DFT results

[r2SCAN+rVV10 with HSE06 band edges] molybdenum(111)/1L h-BN contact: electron barrier = 1.918 eV, hole barrier = 3.703 eV
[r2SCAN+rVV10 with HSE06 band edges] cobalt(0001)/orthorhombic perovskite-structured calcium titanate (100) interface: electron barrier = 0.20 eV
[r²SCAN] copper on gallium antimonide (001): interface energy = 0.94 J/m²
[r2SCAN+rVV10] hexagonal perovskite Ba5Ta4O15(0001)/trigonal Mg3Nb6O11(0001) junction: work of separation = 2.01 J/m², shortest distance across = 2.00 Å, interface dipole = -1.29 eV
[r2SCAN with HSE06 band edges] silver on Ga2AsSb(001) (remark: this method failed a lab check: a barrier's change between two contacts on one III–V crystal; this method failed a lab check: a barrier's change between two nitrides or other such compounds on Si or Ge): electron barrier = 0.23 eV, hole barrier = 0.19 eV
[HSE06 + SOC] Zn0.4375Cd0.125Mg0.4375S0.6875Te0.3125/Zn0.4375Cd0.0625Mg0.5S0.25Se0.5Te0.25 heterostructure on a (110) InP substrate: electron barrier from the first layer into the second = 0.033 eV, hole barrier from the first layer into the second = 0.062 eV, calculated first layer's gap = 2.236 eV, calculated second layer's gap = 2.331 eV
[r²SCAN] platinum silicide on indium arsenide (001): interface energy = 0.67 J/m²
[HSE06 + SOC] Mg0.375Hg0.625S/Mg0.5Cd0.5S heterostructure on a (001) ZnSe0.8125Te0.1875 substrate: electron barrier from the first layer into the second = 0.957 eV, hole barrier from the first layer into the second = 0.624 eV, calculated first layer's gap = 1.557 eV, calculated second layer's gap = 3.138 eV
[r2SCAN+rVV10 with dielectric-dependent hybrid r2SCAN band edges] tetragonal copper aluminum disulfide (110)/tetragonal zinc germanium phosphide (110) heterojunction (remark: not checked against measurements): valence offset (film less substrate) = -0.79 eV, conduction offset (film less substrate) = 0.76 eV
[r2SCAN+rVV10] tetragonal diplatinum silicide (100)/cubic perovskite rubidium calcium fluoride (100) junction (remark: this method failed a lab check: work of separation): work of separation = 0.50 J/m²
[r2SCAN+rVV10 with HSE06 band edges] P-3m1 SiTe2(10-10) on P-3m1 AgScSe2(10-10) (remark: this method failed a lab check: a barrier's change between two metals on one substrate): electron barrier = 0.47 eV, hole barrier = 0.88 eV
[r2SCAN+rVV10] tetragonal NbPd3(112)/orthorhombic Cu3Sn(100) junction: work of separation = 3.46 J/m², shortest distance across = 2.66 Å, contact potential = 0.21 eV